compound & space group & case & functional & remark & surface energy [J/m²] \\
\hline
Cs4Al2O4(O2) & C2/m & (100) facet & r²SCAN & - & 0.15 \\
Mg6Pd3Sn (110) & C2/c & - & r²SCAN & - & 0.99 \\
PdCu3Zn4 (100) & I4/mmm & - & r²SCAN & - & 1.44 \\
Cs2AlBi2 (210) & Pnma & - & r2SCAN+rVV10 & - & 0.24 \\
Mg3Ni20B6 & Fm-3m & (110) surface, no spin & r²SCAN & - & 2.39 \\
wurtzite-kesterite Ag2ZnSiS4 (032) & - & - & r²SCAN & perhaps lowered by a distortion & 0.36 \\
Sc4Ge2O4Te & C2/c & (100) surface & r²SCAN & - & 0.64 \\
platinum(II,IV) oxide (210) & Pm-3n & - & r²SCAN & - & 1.68 \\
BaPd2Sb2 (113) & P4/nmm & - & r²SCAN & - & 0.68 \\
WRuOs & Ama2 & (100) surface & r²SCAN & - & 2.68 \\
BaLaAlGeO6 (221) & F-43m & - & r²SCAN & - & 1.47 \\
Cs4Sc2S5 & P-1 & (001) surface & r²SCAN & - & 0.21 \\
Cs6CdTl6Ge6 (3-2-12) & R-3 & - & PBEsol & perhaps lowered by a distortion & 0.23 \\
Li2TlAl (110) & F-43m & - & r²SCAN & - & 0.59 \\
CaYbSi (110) & F-43m & - & r2SCAN+rVV10 & - & 0.96 \\
Zn4Sn3TaN8 (20-1) & Cm & - & r²SCAN & - & 0.88 \\